Simulation summary

Formula & System & Functional & Remark & Lower bound on log10 of the oxidized Mo:SiO$_2$ uptake-rate ratio at 150 °C & Lower bound on log10 of the oxidized Mo:SiO$_2$ uptake-rate ratio at 250 °C & Lower bound on log10 of the oxidized Mo:SiO$_2$ uptake-rate ratio at 350 °C & Upper limit of the common logarithm of the ratio of the uptake rate on oxidized molybdenum to that on SiO$_2$ at 150 °C & Upper limit of the common logarithm of the ratio of the uptake rate on oxidized molybdenum to that on SiO$_2$ at 250 °C & Upper limit of the common logarithm of the ratio of the uptake rate on oxidized molybdenum to that on SiO$_2$ at 350 °C \\
\hline
amorphous MoO$_3$ slab model of molybdenum native oxide with 4.1 OH/nm² compared to an amorphous SiO$_2$ slab with 4.1 OH/nm² & initial uptake of (1,3-cyclohexadiene)(p-cymene)ruthenium with no inhibitor, at 10 Pa precursor & transition-state theory on r2SCAN+rVV10 (no better than guessing on published processes) & this method missed its lab check on sticking probabilities; first steps on ideal surfaces, not a film's selectivity; one patch of a glass that a learned potential made; the limits are for a further step that takes 1 s or no time; the slab has a lower form; this approach missed its lab check on selectivity; uptake on SiO2 may be too low; uptake on oxidised Mo is rough & 1.3 & -2.4 & -1.9 & 7.1 & 9.6 & 8.5 \\